Task: estimate the HSE06 result for a scandium substitutional on zirconium neighboring a niobium substitutional on zirconium in baddeleyite (zirconium oxide) (charge -1, spin 1/2, about C1 symmetry, nucleus: Zr with 7 O at 2.06 to 2.27 Å, 3.32 Å from the atom with the most spin) (remark: hardly checked against measurements for such a metal; the isotropic part is numerically unsure by about 3 MHz; the isotropic part lacks core polarization).
Answer: isotropic ⁹¹Zr hyperfine coupling a -4.33 MHz